Computed values

Compound, Symmetry, Case, measured, Theory, Remark, Average electron effective mass [m₀]
BaSb3, P21/c, -, -, DFT-PBEsol, doubtful: the gap is so narrow that the bands may be inverted, 0.31
CuBiBaS3, Cmcm, -, -, vdW-DF, doubtful, 0.37
GaB2P3, Imm2, -, -, DFT-PBEsol, -, 0.32
KNiSbBr2Cl4, C2, -, -, r²SCAN+rVV10, doubtful, 3.89
Ag2CaBaTe2F2, P4mm, -, -, mTASK, -, 0.39
SnAl2GeO7, Cm, -, -, DFT (r2SCAN), -, 0.37
NbBi3O7, C2221, "(010) biaxial strain, ε = +1.6%", -, mBJ, -, 0.90
BrI, Cmcm, "(001) biaxial strain, ε = -2%", -, HSE06+D3, -, 0.75
C3H6N8O6, P-1, P = 2 GPa, -, r²SCAN+rVV10, -, 5.70
CsRbMgI4, Cmcm, -, -, vdW-DF2, -, 0.41
Mg4KPAs2, P4/mmm, P = 1 GPa, -, DFT (r2SCAN), -, 0.40
C2H4N2O2, P21/c, P = 6 GPa, -, LAK, -, 1.01
monoclinic TaBiBa2O6, -, "ε_[010] = -4.5%, uniaxial", -, DFT (r2SCAN), -, 0.50
KHI2, R-3m, -, -, DFT (r2SCAN), -, 0.57
C18H12P4, P-1, -, -, r²SCAN+D3(BJ), -, 1.17
Nb2PbLi2O7, I4/mmm, -, -, DFT (r2SCAN), -, 0.47
Al2YLaO6, Imm2, P = 12 GPa, -, vdW-DF-cx, -, 0.73
WO3, Pbcn, "+3.6% [001] uniaxial strain, lateral dimensions fixed", "unstrained WO3 (P21/c): electron mass 0.9 m_e (298 K, approximate value)", DFT (r2SCAN), -, 0.40
ZrS3, Cmcm, "ε_[001] = +1%, uniaxial", -, EV93, -, 0.83
S, P3221, P = 1 GPa, -, rev-vdW-DF2, -, 0.52
C22H10Cl4N2, P-1, P = 4 GPa, -, rVV10, -, 1.17
Cd3BeSSe3, P3m1, -, -, WC, -, 0.10
CuKRb2Cs2Sb2, R-3m, "under biaxial strain of +2% in the (10-10) plane, other dimensions fixed", -, DFT (r2SCAN), -, 0.22
WRbCsO4, I-4, -, -, r²SCAN+rVV10, -, 0.65
CBrAs, R3m, -, -, r²SCAN+rVV10, doubtful, 1.05
B-Ta2O5, C2/c, -3% uniaxial strain along [100], -, DFT (r2SCAN), -, 1.41
CaLa2HfO6, P-6m2, -, -, DFT-PBEsol, -, 0.78
K2Na3Br5, C2/m, -, -, WC, -, 0.35
C4H4FN3O, P21/c, P = 4 GPa, -, DFT (LDA), -, 3.11
ZnAuAgSiS4, I-4, "under biaxial strain of +2% in the (001) plane, other dimensions fixed", -, GLLB-SC, -, 0.19
Cu2AuInTiSe4, P-42m, -, -, DFT-PBEsol, -, 0.66
AlRb3F6, I4/mmm, -, -, TASK, -, 0.57